* Ba in Al at 600 K: DFT (r2SCAN) free energy of segregation to grain boundaries -2.36 eV, segregation energy at the deepest site -3.55 eV, volume added per dissolved atom 32.8 Å³
* Cr in Ni at 600 K: DFT (r2SCAN) free energy of segregation to grain boundaries -0.170 eV, segregation energy at the deepest site -0.209 eV, volume added per dissolved atom 2.39 Å³
* Fe dissolved in Cu at 900 K: DFT (r2SCAN) free energy of segregation to grain boundaries -0.175 eV, segregation energy at the deepest site -0.138 eV, volume added per dissolved atom 1.30 Å³
* In in Cu at 900 K: DFT (r2SCAN) free energy of segregation to grain boundaries -0.521 eV, segregation energy at the deepest site -0.925 eV, volume added per dissolved atom 9.81 Å³
* Sb dissolved in Cu at 850 K: DFT (r2SCAN) free energy of segregation to grain boundaries -0.685 eV, segregation energy at the deepest site -1.09 eV, volume added per dissolved atom 11.6 Å³
* I dissolved in Ni at 600 K: DFT (r2SCAN) free energy of segregation to grain boundaries -1.19 eV, segregation energy at the deepest site -1.37 eV, volume added per dissolved atom 10.6 Å³
* Sc in Cu at 600 K: DFT (r2SCAN) free energy of segregation to grain boundaries -0.830 eV, segregation energy at the deepest site -0.983 eV, volume added per dissolved atom 9.34 Å³
* I dissolved in Cu at 700 K: DFT (r2SCAN) free energy of segregation to grain boundaries -1.25 eV, segregation energy at the deepest site -1.49 eV, volume added per dissolved atom 16.4 Å³